Crystal & System & Functional & Remark & Result \\
\hline
amorphous-phase As$_{2}$Se$_{3}$ & one CH4 molecule, TS geometry at one supercell's bottleneck, centred 2.14 Å from the nearest atom of the empty host, with a closest H–As contact of 2.55 Å & r2SCAN+rVV10 & a learned potential made the glass; one of the path's saddles is unconfirmed, so the barrier may be too low; a lower path may be missing & 7th largest harmonic wavenumber of the guest species with the host immobilized 1310 cm^-1; 8th largest harmonic wavenumber of the guest species with the host immobilized 1300 cm^-1; 9th largest harmonic wavenumber of the guest species with the host immobilized 1280 cm^-1; 10th largest harmonic wavenumber of the guest species with the host immobilized 460 cm^-1; 11th largest harmonic wavenumber of the guest species with the host immobilized 310 cm^-1; 12th largest harmonic wavenumber of the guest species with the host immobilized 250 cm^-1 \\
amorphous GeSe2 & one Cl2 molecule, at one cell's lowest site, centred 3.35 Å from the nearest atom of the undisturbed glass, closest contact Cl to Se 2.66 Å, at rest & r2SCAN+rVV10 & a learned potential made the glass; for the intact gas, which may also react with the glass; the gas is partly an ion, which semilocal DFT favours & highest harmonic frequency of the guest (host atoms fixed) 290 cm^-1; 2nd highest harmonic frequency of the guest (host atoms fixed) 170 cm^-1; 3rd highest harmonic frequency from the guest-only partial Hessian 160 cm^-1; 4th largest harmonic wavenumber of the guest species with the host immobilized 110 cm^-1; 5th largest harmonic wavenumber of the guest species with the host immobilized 100 cm^-1; 6th largest harmonic wavenumber of the guest species with the host immobilized 80 cm^-1 \\